DFT results

## isolated neutral Be–Be atom pair, lowest electronic state found, classical scattering by the repulsive part of the potential, Be striking Be at rest, by laboratory energy
scalar-relativistic r2SCAN results
remark: not checked against measurements
nuclear contribution to the stopping cross section at 200 eV: 81.1 eV Å²
nuclear contribution to the stopping cross section at 600 eV: 97.6 eV Å²
nuclear contribution to the stopping cross section at 2000 eV: 93.7 eV Å²
nuclear contribution to the stopping cross section at 6000 eV: 68.5 eV Å²

## ferroelectric orthorhombic HfO2, point defect H_{i}, net magnetization 1 μB (q = 0), 0 μB (q = -1), metastable geometry for q = 0
r2SCAN meta-GGA results
remark: one charge is never the lowest (negative U); from an extrapolated curve; such barriers missed their lab check, and real ones can be far lower
height of the crossing point above the initial-state minimum in the configuration coordinate diagram, electron capture at q = 0: 0.07 eV
hole capture barrier Eb (classical, CCD, initial charge state q = -1): 0.01 eV

## reaction cyclo[CCCHCHCH]* → CHCHCHCC* on Al-terminated θ-CuAl2(001)
harmonic transition-state theory on optB88-vdW//rev-vdW-DF2 results
remark: the same calculation in rev-vdW-DF2 missed its lab check on barriers
base-10 logarithm of the reverse reaction rate constant in s⁻¹ at 300 °C: 6.0

## surface reaction PH* → H* + P* on the Si-terminated MnP-type RhSi(011) surface (axes b < a < c)
rev-vdW-DF2 results
remark: not checked against measurements
ΔE of reaction with adsorbates at infinite separation: -0.15 eV

## PH3 adsorbed on amorphous Al2O3 with 7.2 F per nm², coverage 0.90 per nm², intact
r2SCAN+rVV10 results
remark: one small patch, and a learned potential made the glass; the surface is metastable, as it has a lower form
net atoms-in-molecules (Bader) charge on the adsorbate: 0.07 e
VL shift upon adsorption: -0.94 eV

## an isolated pair of neutral Kr and Ag atoms, lowest electronic state found, head-on collision, by centre-of-mass energy
scalar-relativistic CCSD(T) results
remark: not checked against measurements; less sure, as one determinant describes the pair poorly
minimum interatomic separation R_min in a collision at 1000 eV: 0.665 Å

## reaction Ni(PF3)4(g) + 3/2 AlH(CH3)2(g) → NiAl(s) + 1/2 Al(CH3)3(g) + 4 PF3(g) + 3/2 CH4(g)
rev-vdW-DF2 results
remark: this method missed its lab check, putting depositions too far uphill
reaction energy without zero-point or thermal corrections: -1.09 eV
free energy change of the reaction at 200 °C, 1 bar of each gas: -3.42 eV
free energy change of the reaction at 300 °C, 1 bar of each gas: -3.89 eV
free energy change of the reaction at 400 °C, 1 bar of each gas: -4.34 eV

## bare Ru(0001), tricarbonyl(trimethylenemethane)ruthenium adsorbed on a full inhibitor layer of CF3COOH (bound by CF3COOH → C2O2F3* + ½ H2; 6.3 per nm²), 1.57 nm² cell, gas at 10 Pa
transition-state theory on rev-vdW-DF2//r2SCAN+rVV10 results
remark: not checked against measurements; with estimated vibrations
common logarithm of the fraction of sites occupied by the intact molecule at equilibrium at 250 °C, disregarding reactions: -11.9

## zinc-blende AlAs (No. 216), point defect Ni_{i}, charge state q = 0
r2SCAN meta-GGA results
Ni–As distance to the 3 nearest As neighbors: 2.38 Å
harmonic nickel–arsenic stretch constant for the 3 closest arsenic atoms: 3.8 eV/Å²
Ni–Al distance to the 3 nearest Al neighbors: 2.45 Å
harmonic nickel–aluminum stretch constant for the 3 closest aluminum atoms: 2.2 eV/Å²

## the reaction Ti(NH2)Cl* → Ti(NH)Cl* + H* on N/Ti-terminated TiN(100)
harmonic transition-state theory on optB88-vdW//rev-vdW-DF2 results
remark: the same calculation in rev-vdW-DF2 missed its lab check on barriers; the barrier may be too low, as DFT didn't follow the whole path
log10 kf(200 °C) in s⁻¹: 5.4
log10 kf(300 °C) in s⁻¹: 6.7
log10 kf(400 °C) in s⁻¹: 7.6
log₁₀(k_−1/s⁻¹), reverse step, per site with θ = 1 for each reacting adsorbate, T = 300 °C: 10.2

## the reaction AlH(N(CH3)2)* → AlH* + N(CH3)2* on Al-terminated γ-TiAl(110)
RPBE//rev-vdW-DF2 results
energy barrier for the surface reaction from the adsorbed initial state: 0.70 eV

## the bcc Mo(110) / 4 atomic planes of rock-salt TiC(001) / bcc Mo(110) junction, listed from the bottom up, matched at 7:5:7 surface cells, strained by up to 2%, each crystal's close-packed rows turned from the last one's by 9° then 9°
r2SCAN meta-GGA results
remark: an idealized interface
net Bader charge per unit area of the lower Mo: 2.1 e/nm²
Bader charge per area on the TiC (positive = electron deficit): -4.2 e/nm²
areal Bader charge density of the top Mo: 2.1 e/nm²

## amorphous Si2N2O, reaction Si-N + NH3 → Si-NH2 + H-N of one molecule with one Si-N bond, lowest found in a search over such bonds
rev-vdW-DF2 on r2SCAN+rVV10 geometries results
remark: barely checked against measurements; a learned potential made the glass; probably about 0.2 eV too low, to judge by coupled cluster on molecules
transition-state energy relative to the gas-phase molecule and pristine glass: 0.29 eV

## gas-phase dissociation IrCp(CO)(CNMe)⁺ → IrCp(CO) + CNMe⁺, CNMe: methyl isocyanide
ωB97M-V//ωB97X-D3(BJ) results
remark: not checked against measurements; a ground state's spin is unsure
dissociation energy D_0: 7.84 eV

## gaseous Al(allyl)3
PBE0-D3(BJ) results
permanent dipole moment: 0.37 D
highest occupied molecular orbital (HOMO) energy: -6.28 eV
calculated H-L gap: 5.38 eV
ZPE correction to the electronic energy: 551.4 kJ mol⁻¹
standard absolute molar entropy, 298 K: 474 J/(mol K)
harmonic wavenumber of the strongest infrared band: 902 cm⁻¹

## InGaZnO4 (amorphous), In atom (with a share of the trapped electrons; neighbours O at 2.21 and 2.41 Å; nearest metal Zn at 3.42 Å; 3.1 Å from the defect) at interstitial H (charge -1; as a hydroxyl; nearest metals Ga at 2.4 Å, In at 2.5 Å, In at 2.7 Å, In at 2.9 Å and In at 3.1 Å)
r2SCAN meta-GGA results
remark: not checked against measurements; a learned potential made the glass; metals trap two of the electrons, and in HSE06 such forms are almost never as stable as charge +1; includes a lasting rearrangement of the glass; without the cell's charged background, about 0.2 eV higher per unit of positive charge; with the core hole its sign may differ
initial-state ΔBE(In 1s) vs. the In mean in the defect-free film: 0.23 eV
initial-state contribution to the In 1s binding energy shift, referenced to the same atom with no defect present: -0.03 eV

## gas-phase dissociative electron attachment e⁻ + IrCp(CNMe) → IrCp⁻ + CNMe, CNMe: methyl isocyanide
r2SCAN-D4//ωB97X-D3(BJ) results
remark: not checked against measurements; a ground state's spin is unsure
reaction threshold energy from thermochemistry at 0 K: 2.03 eV

## free-standing monolayer 2H-WS2 with P replacing S next to a vacancy of S in the opposite S plane
r2SCAN+rVV10 results
remark: a lower bound, as the guest's own compounds aren't counted; not checked against measurements
formation energy for q = 0, W-rich, with μ_P set by black P: 2.57 eV
formation energy for q = 0, S-rich, with μ_P set by black P: 5.12 eV

## MoSi2 (I4/mmm), free-standing 1.17 nm thick (001) film, 9 atomic layers, both faces Si-terminated and cut 1.29 Å above the next Mo layer, with 9.7 Cl atoms/nm² adsorbed in an ordered layer on the top face, 300 K, current along [010]
PBEsol on rescaled r2SCAN geometries results
remark: not checked against measurements; the adsorbed atoms are so close that they probably repel and overlap
conductance per unit width in the ballistic limit (Fermi energy shifted by -0.2 eV): 6.17 G₀/nm
conductance per unit width in the ballistic limit (Fermi energy shifted by -0.1 eV): 5.53 G₀/nm
conductance per unit width in the ballistic limit (Fermi energy shifted by +0.1 eV): 6.01 G₀/nm
conductance per unit width in the ballistic limit (Fermi energy shifted by +0.2 eV): 6.18 G₀/nm

## a-SiCN:H (39 at.% H, Si36N22C28H54), reaction Si-CH3 + NH3 → Si-NH2 + CH4 of one molecule with one Si-CH3 bond, prior to the molecule's approach to one 1.87 Å bond taken as typical, where the attacked silicon bonds to 2 N and 2 C and the departing carbon to 3 H and 1 Si, making angles of 110°, 111° and 113° with the bond
r2SCAN+rVV10 results
remark: the glass is a bond-switching model
Bader charge on Si at the site of attack: 2.95 e
Bader charge on the leaving C atom: -0.74 e

## gas-phase reaction MoF5(NEtMe) → MoF5 + NEtMe
CCSD(T)//PBE0-D3(BJ) results
remark: not checked against measurements
reaction enthalpy for bond cleavage at 298 K: 224.1 kJ mol⁻¹

## gaseous ReS2, name: rhenium disulfide
ωB97X-D3(BJ) results
Re–S distance (center to ligand): 2.087 Å
S–Re–S angle: 129 deg

## a-Si3N4 slab terminated by NH2 (4.3 nm⁻²) and NH (4.3 nm⁻²), HfCl4 adsorbed on a full inhibitor layer of hexafluoroacetylacetone (enol) (bound by Hhfac + NH2* → C5HO2F6* + NH3; 1.7 per nm²), cell footprint 1.16 nm²
r2SCAN+rVV10 results
remark: not checked against measurements; one patch of a glass that a learned potential made; the slab has a lower form
adsorption energy for molecular (undissociated) adsorption, negative if favourable: -0.90 eV

## aluminum cluster (n = 6) on a monolayer MoS2 support, most stable horizontal arrangement
r2SCAN+rVV10 results
minimum Al–Al distance within the cluster: 2.62 Å
shortest distance to a surface S atom: 2.34 Å
net atomic charge summed over the cluster, Bader method: 2.14 e
total Hirshfeld spin moment of the cluster: 0.0 Bohr magnetons
E_adh, frozen free-cluster reference (positive = bound): 2.82 eV